First-principles data

Q: What does HSE06 under pressure (with r2SCAN's cells and pressures) give for tetragonal MgHgZn2S4 in No. 121?
A: The least direct HSE06 gap's slope with the logarithm of the volume is -3.67 eV.